With r²SCAN+D3(BJ), we obtain for InGaSSe₂ (R3m, no. 160) a CBM effective mass of 0.15 m0.
With GGA-PBEsol, we obtain for Li₂AgAsSe₂S₂ (Fmm2, no. 42) (remark: doubtful) a CBM effective mass of 0.43 m0.
With r²SCAN, we obtain for Sr₃Ca₅Ni₂S₁₂ (R32, no. 155) a CBM effective mass of 0.55 m0.
With HISS, we obtain for Ra₂GeO₄ (I4/mmm, no. 139) a CBM effective mass of 0.33 m0.
Calculations on Rb₂PoCl₆ (I4/m, no. 87) with LDA (VWN) yield a CBM effective mass of 0.77 m0.
With WC, we obtain for Mg₂HgZnSe₄ (I4̄2m, no. 121) a CBM effective mass of 0.11 m0.
With EV93, we obtain for scandium(III) telluride (Sc₂Te₃) (R3̄, no. 148) a CBM effective mass of 0.97 m0.
With rVV10, we obtain for CoTeBr (C2/m, no. 12) (remark: doubtful) a CBM effective mass of 0.52 m0.
Calculations on In4TeSe2S (Pm) with HLE17 yield a CBM effective mass of 0.17 m0.
Calculations on Mg₃Be₃NiO₈ (C2/m, no. 12) with HSE06 (remark: doubtful) yield a CBM effective mass of 0.88 m0.
With rVV10, we obtain for an ultrathin sheet of beta-tellurium monoiodide (layer count 2) a CBM effective mass of 0.33 m0.
Calculations on a sheet of beta-InSe (P63/mmc) (2 layers) with r²SCAN+rVV10 yield a CBM effective mass of 0.17 m0.
Calculations on Na₂MnBr₂Cl₂ (Pmm2, no. 25) with GGA-PBEsol (remark: doubtful) yield a CBM effective mass of 2.21 m0.
With PBEsol+U, we obtain for KAg₂VO₄ (I4̄2m, no. 121) a CBM effective mass of 0.97 m0.
Calculations on RbNaPb₂As₂ (P3m1, no. 156) with GGA-PBEsol (remark: doubtful: the gap is so narrow that the bands may be inverted) yield a CBM effective mass of 0.24 m0.
With GGA-PBEsol, we obtain for CaCdC4N4S4 (C2) (remark: doubtful) a CBM effective mass of 1.74 m0.
With r²SCAN, we obtain for Ba₄SO₃ (P4̄3m, no. 215) a CBM effective mass of 0.41 m0.
Calculations on CaAlGaB₂O₇ (R3c, no. 161) with r²SCAN yield a CBM effective mass of 0.56 m0.
With SG4, we obtain for Cs2OsO2Cl4 (I4/mmm) (remark: doubtful) a CBM effective mass of 5.98 m0.
With mTASK, we obtain for MgGa₂SnAs₄ (I4̄2m, no. 121) a CBM effective mass of 0.10 m0.
Calculations on beta-Si3N4 (P63/m) with TASK yield a CBM effective mass of 0.49 m0. Measurements on Si3N4 (amorphous) find an electron mass of 0.5 m_e (film, approximate value).
Calculations on NaAg3ZrS4 (P-43m) with GGA-PBEsol yield a CBM effective mass of 0.31 m0.
Calculations on Cs₃KAu₄ (Im3̄m, no. 229) with AM05 (remark: doubtful: the gap is so narrow that the bands may be inverted) yield a CBM effective mass of 0.24 m0.
With SCAN+rVV10, we obtain for RbK₂ReO₄ (I4̄, no. 82) (remark: doubtful) a CBM effective mass of 3.38 m0.